cubic Ir (Fm-3m, no. 225), isolated 1.16 nm thick (100) slab, 6 atomic layers, with 6.7 O atoms/nm² adsorbed in an ordered layer on the top face, 300 K, current along [001] | DFT-r2SCAN (remark: not checked against measurements) | G_ball/W: 19.8 G₀/nm | Sharvin conductance per unit area: 1.32 ×10¹⁵ S/m² | (G_bal/A)/(G_bal/A)_bulk: 0.655 | conductivity normalised by its bulk value at the same constant τ: 0.384 | ballistic conductance relative to the clean film along the same crystal direction: 0.764
Mo (Im-3m), free-standing 1.78 nm thick (110) film, 8 atomic layers, 300 K, current along [001] | DFT-r2SCAN (remark: not checked against measurements) | G_ball/W: 30.9 G₀/nm | Sharvin conductance per unit area: 1.34 ×10¹⁵ S/m² | (G_bal/A)/(G_bal/A)_bulk: 1.09 | conductivity normalised by its bulk value at the same constant τ: 0.941
Rh (Fm-3m), free-standing 0.44 nm thick (111) film, 2 atomic layers, 300 K, current along [1-21] | DFT-r2SCAN (remark: not checked against measurements; the relaxation wasn't fully converged; magnetic here, unlike the bulk, perhaps spuriously; its moments are unsure; another spin state competes) | ballistic-limit G/W (chemical potential shift Δμ = -0.2 eV): 11.4 G₀/nm | ballistic-limit G/W (chemical potential shift Δμ = -0.1 eV): 11.5 G₀/nm | ballistic-limit G/W (chemical potential shift Δμ = +0.1 eV): 10.4 G₀/nm | ballistic-limit G/W (chemical potential shift Δμ = +0.2 eV): 11.0 G₀/nm
NiAl (Pm-3m), free-standing 1.42 nm thick (110) film, 7 atomic layers, 300 K, current along [1-10] | DFT-r2SCAN (remark: not checked against measurements) | G_ball/W: 16.6 G₀/nm | Sharvin conductance per unit area: 0.908 ×10¹⁵ S/m² | (G_bal/A)/(G_bal/A)_bulk: 0.883 | conductivity normalised by its bulk value at the same constant τ: 0.757